DFT results

Crystal, Symmetry, Case, Functional, Theoretical bandgap energy [eV]
Ni3GeSi2, -, "(001)-cut slab, film thickness ca. 8 Å, Miller indices {101} referred to the underlying tetragonal lattice", HSE12s, 0.00
Ba3Se2Po, P-3m1, "(10-10)-oriented surface, 16.4 Å thick film", HISS+SOC, 1.80
CoNi2, Immm, "(001)-oriented surface, 14.7 Å thick film", HISS, 0.00
TiCl2, R3m, "sheet, 3 layers", r²SCAN+D3(BJ), 0.92